bare Mo(110), one impact of a neutral 15 eV Ar atom, incident along the normal, aimed at a point 0.1 Å from the highest Mo atom, on a line that passes 0.10 Å from Mo at the top and 1.47 Å from Mo 2.1 Å below the top, slab at 0 K, depths below the host's highest atom, negative above it by r2SCAN molecular dynamics (remark: one trajectory, not a mean) → projectile kinetic energy at 69.6 fs 4.38 eV, projectile kinetic energy at 83.6 fs 4.46 eV
rutile-phase TiO2 with 2 substitutional Zr on the Ti sublattice per 8-formula-unit supercell, one quasi-random cell, stress-free, space group P1, the ideal rutile cell's axes a ≤ b by PBEsol on r2SCAN+rVV10 geometries (remark: not checked against measurements) → average BEC of Ti along a 5.90 e, site-averaged b-axis Born effective charge of titanium 5.91 e, mean Z*cc(Ti) 7.16 e, average BEC of Zr along a 5.84 e, site-averaged b-axis Born effective charge of zirconium 5.82 e, mean Z*cc(Zr) 7.22 e
the gas-phase dissociative ionization e⁻ + TeO2(OH) → TeO2⁺ + OH + 2 e⁻ by B2GP-PLYP-D3(BJ)//ωB97X-D3(BJ) (remark: not checked against measurements) → thermodynamic threshold (T = 0 K) 12.17 eV
silanol-terminated SiO2(101) in the α-cristobalite structure, αOH = 4.9 OH/nm² (single silanols only), reaction O-SiH2I* + OH → O-SiH2(OH)* + I (ligand's substitution by a radical; following O-H* + SiH2I2 → O-SiH2I* + HI; the grafted Si is bonded to one O of the surface), 1.63 nm² cell by HSE06-D3(BJ)//r2SCAN+rVV10 with a CCSD(T) cluster correction (remark: not checked against measurements; no saddle was found) → energetic span of the reaction path, desorption included (largest rise from any state to a later one) 0.17 eV
vacant O site in amorphous In–Ga–Zn oxide (In:Ga:Zn = 4:1:1), 174-atom sample no. 7 by HISS + transition-state theory with r2SCAN prefactors (remark: a learned potential made the glass; not checked against measurements) → base-10 logarithm of the defect diffusivity in cm²/s at 100 °C in the +2 charge state -24.6, base-10 logarithm of the defect diffusivity in cm²/s at 200 °C in the +2 charge state -19.8, base-10 logarithm of the defect diffusivity in cm²/s at 300 °C in the +2 charge state -16.6, base-10 logarithm of the defect diffusivity in cm²/s at 400 °C in the +2 charge state -14.4
zinc blende Al0.75Sc0.25N doped with 4.17% Y on the cation sites, stress-free, one quasi-random Al34Sc12Y2N48 cell by r2SCAN+rVV10 → cell volume divided by the number of cation sites 23.18 Å^3
CH3C(CH2)CH2 adsorbed on Ru(10-11) by optB88-vdW//rev-vdW-DF2 (remark: the same calculation in rev-vdW-DF2 missed its lab check) → ΔEf [CH4(g)/H2(g) reference] 1.93 eV
GaN, (N_i + Si_Ga) complex, charge 0, atom: Si with 4 N at 1.66 to 1.79 Å, part of the defect by r2SCAN → QTAIM atomic charge of Si in the ground state 3.04 e
a single Al adatom on Si(111), with one H on each top Si atom by HSE06+D3(BJ)//r2SCAN+rVV10 (remark: the same calculation in r2SCAN+rVV10 missed its lab check on metal adatoms; the adatom is only metastable, as it can react with the surface; the program warned about an electronic state; D3's coefficients switch near this geometry) → adsorption energy referenced to the isolated gas-phase atom (negative if bound) -1.005 eV
gas-phase dissociation GeEt4 → GeEt3 + C2H5 by B2GP-PLYP-D3(BJ)//ωB97X-D3(BJ) (remark: not checked against measurements) → dissociation energy at 0 K 3.25 eV
gas-phase dissociation ZnMePh → ZnPh + CH3 by ωB97M-V//ωB97X-D3(BJ) (remark: not checked against measurements) → dissociation energy at 0 K 3.18 eV
free-standing (111) slab of polar orthorhombic (Pca21) HfO2 with 5 cation layers, polar axis c, with 2 H2O taken up on each face and 1 × (H⁺ taken off on the positive face and H⁺ added on the negative face) per 45 Å² cell by r2SCAN+rVV10 (remark: not checked against measurements) → average cation–OH bond length for 2-fold coordinated OH on the negative polar surface 2.19 Å, mean net charge from Bader analysis of OH with 2 cation neighbours on the polarisation's negative face -0.69 e, avg. H2O–cation bond length (H2O bound to 1 cation, negative polar face) 2.28 Å, mean q_Bader of H2O bound to 1 cation (P− surface) 0.03 e
CH2CHCHCH* → CHCHCHCH* + H* on N/Ti-terminated TiN(100) by optB88-vdW//rev-vdW-DF2 (remark: the same calculation in rev-vdW-DF2 missed its lab check) → Ea from the adsorbed reactant 1.47 eV
decomposition of surface-bound PF2O to surface-bound PF2 and oxygen adatom on Ir(111) by harmonic transition-state theory on r2SCAN+rVV10//rev-vdW-DF2 (remark: the same calculation in rev-vdW-DF2 missed its lab check on barriers) → decadic logarithm of the forward rate coefficient in s⁻¹ at 200 °C -7.2, decadic logarithm of the forward rate coefficient in s⁻¹ at 300 °C -3.7, decadic logarithm of the forward rate coefficient in s⁻¹ at 400 °C -1.2, log10 of the reverse rate coefficient in s⁻¹ per surface site at 300 °C, for unit coverages of the reacting species 0.5
monoclinic (P21/c) ZrO2 with Nb on 3.12% of the cation sites and N on 1.56% of the anion sites, stress-free, one quasi-random Zr31NbO63N cell by LDA (remark: not checked against measurements) → direction-averaged optical permittivity 5.42
adsorbate-free CoSi2(111) cut to expose an intact Si-Co-Si sandwich layer, Si atom (in C3H9Si; bonded to 3 C, and to Co of the surface) of reacted SiHMe3 (split into C3H9Si (on Co) and H (on Co and Si)), coverage 0.91 per nm² by RPBE ΔSCF on r2SCAN+rVV10 geometries (remark: not checked against measurements; other products may be lower) → core-level Si 2p3/2 binding-energy shift (relative to Si bonded to H and 3 C in gaseous SiHMe3, after adding the adsorbate-free surface's work function) -1.59 eV
non-crystalline Na2Si2O5, reaction Si-O + H2O → Si-OH + H-O of one molecule with one Si-O bond, lowest found in a search over such bonds by PBE0-D3(BJ) on r2SCAN+rVV10 geometries (remark: the same calculation in r2SCAN+rVV10 missed its lab check on reaction energies; a learned potential made the glass; the search is unsure in glasses with a metal) → reaction energy relative to the gas-phase molecule and the pristine glass (negative = exothermic) -1.34 eV
gas-phase electron-impact dissociative ionization Os(OH) + e⁻ → OH⁺ + Os + 2e⁻ by r2SCAN-D4//ωB97X-D3(BJ) (remark: not checked against measurements; includes a large, rough spin-orbit shift) → thermodynamic threshold (T = 0 K) 17.00 eV
the gas-phase dissociative ionization e⁻ + MgH(OH) → MgH⁺ + OH + 2 e⁻ by CCSD(T)//ωB97X-D3(BJ) (remark: not checked against measurements) → thermodynamic threshold (T = 0 K) 11.74 eV
one Al interstitial in phosphorus-doped silica glass with one P per eight Si, charge +3, Fermi level at mid-gap, mean over cells' lowest sites by PBEsol on r2SCAN geometries (remark: not checked against measurements; the glass is a bond-switching model) → formation energy with μ_Al = E(bulk Al) 2.59 eV, formation energy with μ_Al set to the energy of an isolated Al atom -1.21 eV
polar orthorhombic (Pca21) Hf0.5Zr0.5O2 with Al on 6.25% of the cation sites and compensating vacancies on 1.56% of the O sites, (111) film at -1% biaxial strain, one quasi-random Hf15Zr15Al2O63 cell, uniform polarization reversal through the tetragonal structure by HSE06 on r2SCAN+rVV10 geometries (remark: not checked against measurements; the tetragonal structure is distorted) → ferroelectric switching barrier 34.3 meV per formula unit
Ga-Zn-O in the amorphous phase (Ga:Zn at. ratio 1:1), Ga atom (neighbours O at 1.82, 1.83, 1.88 and 1.88 Å; nearest metal Ga at 3.01 Å; 4.22 Å from the defect) at an O vacancy (charge +1; the missing O was bonded to 2 Ga and 2 Zn; nearest metals Ga at 1.9 Å, Zn at 1.9 Å, Zn at 2.5 Å, Zn at 3.0 Å and Ga at 3.1 Å) by r2SCAN (remark: not checked against measurements; a learned potential made the glass; this method's Ga and In couplings were 30 to 70% too small in two measured radicals; the isotropic part lacks core polarization; this form is never the stable one in HSE06) → Fermi contact term of the ⁶⁹Ga nucleus 94.0 MHz, principal value of A(⁶⁹Ga) with the smallest magnitude 89.0 MHz, intermediate-magnitude ⁶⁹Ga A-tensor principal component 89.0 MHz, principal ⁶⁹Ga hyperfine coupling constant of largest magnitude 102 MHz
single Cu adatom on Cu(100) with a 3:1 Cu:Ti mixed surface layer by transition-state theory on RPBE with PBEsol's prefactor (remark: not checked against measurements; the added element's arrangement is assumed; the prefactor is assumed, and may be tenfold off) → surface exchange rate per path for the adatom at 25 °C 6e+07 s⁻¹, surface exchange rate per path for the adatom at 100 °C 5.9e+08 s⁻¹, surface exchange rate per path for the adatom at 250 °C 7.9e+09 s⁻¹, surface exchange rate per path for the adatom at 400 °C 3.3e+10 s⁻¹
H2 on a fluorinated rutile TiO2(110) slab with 5.2 terminal and 5.2 bridging F per square nanometre, coverage 0.87 per nm², intact by r2SCAN+rVV10 (remark: not checked against measurements; depends on the slab's thickness; the surface is metastable, as it has a lower form) → ΔE_ads (negative means binding) -0.06 eV